r²SCAN-D4//ωB97X-D3(BJ) run on gas-phase proton-transfer reaction GaF3 + CH3SH → Ga(CH3S)F2 + HF (remark: the same calculation in ωB97M-V missed its lab check on activation energies; the saddle lies below the separated products) finished: ΔH‡(298 K) relative to separated reactants on the singlet surface = -63.0 kJ mol⁻¹
r²SCAN-D4//ωB97X-D3(BJ) run on the gas-phase protolysis TaCl3I2 + HI → TaCl2I3 + HCl (remark: the same calculation in ωB97M-V missed its lab check on activation energies) finished: ΔH‡(298 K) relative to separated reactants on the singlet surface = 18.5 kJ mol⁻¹
PBE0-D3(BJ)//ωB97X-D3(BJ) run on gas-phase addition Ir(Me-amd)(CO)2 + N2H4 = Ir(Me-amd)(NH2)2(CO)2, Me-amd: N,N'-dimethylacetamidinate (remark: the same calculation in ωB97M-V missed its lab check on activation energies; spin-contaminated) finished: ΔH‡(298 K) relative to separated reactants on the singlet surface = 190.1 kJ mol⁻¹
PW6B95-D3(BJ)//ωB97X-D3(BJ) run on the gas-phase reaction HfCpCl3 + cyclo[OSiH2OSiH2OSiH2] → Hf(OSiH2OSiH2OSiH2(cyclo[CHCHCHCHCH]))Cl3, second reactant: a molecular model of a siloxane ring of three Si; surface modeled: silica (remark: not checked against measurements; another of the model's groups binds in the highest saddle, which may lie too low) finished: ΔH‡(298 K) relative to separated reactants on the singlet surface = 134.9 kJ mol⁻¹
PBE0-D3(BJ)//ωB97X-D3(BJ) run on the gas-phase protolysis MoO2I2 + (CH3)2NNH2 → MoO2(CH3N(CH3)NH)I + HI (remark: the same calculation in ωB97M-V missed its lab check on activation energies; the saddle lies below the separated products) finished: ΔH‡(298 K) relative to separated reactants on the singlet surface = -4.2 kJ mol⁻¹
r²SCAN-D4//ωB97X-D3(BJ) run on gas-phase reaction of V(N(CH3)2)4 with HCOOH to form V(N(CH3)2)3(HCOO) and HN(CH3)2 (remark: the same calculation in ωB97M-V missed its lab check on activation energies) finished: H(TS) − H(separated reactants) at 298 K on the doublet (S = 1/2) surface = -42.6 kJ mol⁻¹
PBE0-D3(BJ)//ωB97X-D3(BJ) run on gas-phase proton-transfer reaction MoOCl4 + HBr → MoOBrCl3 + HCl (remark: the same calculation in ωB97M-V missed its lab check on activation energies) finished: ΔH‡(298 K) relative to separated reactants on the singlet surface = 26.2 kJ mol⁻¹
ωB97M-V//ωB97X-D3(BJ) run on gas-phase ligand exchange MeCpPtMe3 + SiCl4 → MeCpPtMe2Cl + SiCl3CH3 (remark: not checked against measurements; part of the path wasn't followed, so the barrier may be higher) finished: ΔH‡(298 K) relative to separated reactants on the singlet surface = 165.6 kJ mol⁻¹
r²SCAN-D4//ωB97X-D3(BJ) run on gas-phase protolysis WHCp2I + HI → WCp2I2 + H2 (remark: the same calculation in ωB97M-V missed its lab check on activation energies) finished: ΔH‡(298 K) relative to separated reactants on the singlet surface = 108.7 kJ mol⁻¹
PW6B95-D3(BJ)//ωB97X-D3(BJ) run on gas-phase protolysis Sc(Me-amd)Cp2 + N2H4 → Sc(NH2NH)Cp2 + HMe-amd, HMe-amd: N,N'-dimethylacetamidine, Me-amd: N,N'-dimethylacetamidinate (remark: the same calculation in ωB97M-V missed its lab check on activation energies; the saddle lies below the separated products) finished: ΔH‡(298 K) relative to separated reactants on the singlet surface = -8.4 kJ mol⁻¹
r²SCAN-D4//ωB97X-D3(BJ) run on gas-phase abstraction Ru(cymene)(tmm) + F → Ru(cyclo[C(CH(CH3)2)CHCHC(CH2)CHCH])(tmm) + HF, cymene: p-cymene, tmm: trimethylenemethane (remark: the same calculation in ωB97M-V missed its lab check on activation energies) finished: H(TS) − H(separated reactants) at 298 K on the doublet (S = 1/2) surface = -191.6 kJ mol⁻¹
ωB97M-V//ωB97X-D3(BJ) run on gas-phase oxidative addition Ir(acac)(cod) + N2H4 → Ir(acac)(NH2)2(cod), acac: acetylacetonate, cod: 1,5-cyclooctadiene (remark: this method missed its lab check on activation energies; spin-contaminated) finished: ΔH‡(298 K) relative to separated reactants on the singlet surface = 182.2 kJ mol⁻¹
PW6B95-D3(BJ)//ωB97X-D3(BJ) run on gas-phase abstraction Rh(EtCp)(chd) + F → Rh(cyclo[C(CHCH3)CHCHCHCH])(chd) + HF, chd: 1,3-cyclohexadiene (remark: the same calculation in ωB97M-V missed its lab check on activation energies) finished: H(TS) − H(separated reactants) at 298 K on the doublet (S = 1/2) surface = -160.1 kJ mol⁻¹
PW6B95-D3(BJ)//ωB97X-D3(BJ) run on gas-phase proton-transfer reaction SnCl3F + HF → SnCl2F2 + HCl (remark: the same calculation in ωB97M-V missed its lab check on activation energies) finished: ΔH‡(298 K) relative to separated reactants on the singlet surface = 54.4 kJ mol⁻¹
PBE0-D3(BJ)//ωB97X-D3(BJ) run on abstraction Si(CH3)4(g) + CH3(g) → Si(CH2)(CH3)3(g) + CH4(g) (remark: the same calculation in ωB97M-V missed its lab check on activation energies) finished: H(TS) − H(separated reactants) at 298 K on the doublet (S = 1/2) surface = 36.3 kJ mol⁻¹
r²SCAN-D4//ωB97X-D3(BJ) run on gas-phase oxidative addition Pt(CH3)2(cod) + HF → PtH(CH3)2(cod)F, cod: 1,5-cyclooctadiene (remark: the same calculation in ωB97M-V missed its lab check on activation energies; a far lower saddle may exist) finished: ΔH‡(298 K) relative to separated reactants on the singlet surface = 153.3 kJ mol⁻¹